Computed values

Zn₂SnO₄ (P₄₁₂₂) with 3.12% of the O sites occupied by Cl (1.5×10²¹ cm⁻³), periodic array of neutral dopants, site beside 3 Zn and 1 Sn, at the undoped r2SCAN lattice, site symmetry 1, no spin-orbit coupling by HSE06 on r2SCAN geometries (remark: this method missed its lab check) => optical effective mass along the c axis (undoped host, rigid bands, same electron concentration) 0.449 m_0, in-plane (⊥ c) electron optical mass for the rigid-band host at equal carrier concentration 0.457 m_0
carbon-doped GaAlAs₂ (P-4m2) with [C_As] = 1.4×10²¹ cm⁻³ (6.25% of that sublattice), ordered alloy, periodic array of neutral dopants, at the undoped r2SCAN lattice, no spin-orbit coupling by LAK on r2SCAN geometries (remark: the same calculation in HSE06 missed its lab check) => rigid-band optical effective mass of the undoped host along the c axis at the same hole density 0.527 m_0, optical effective mass perpendicular to the c axis of the undoped host in the rigid-band approximation at the same hole concentration 0.525 m_0